monoclinic potassium uranium neptunium sulfide K₂U₂NpS₆ in C2/m / r²SCAN+rVV10 / site moments (U): 2.28 μB / site moments (Np): 3.58 μB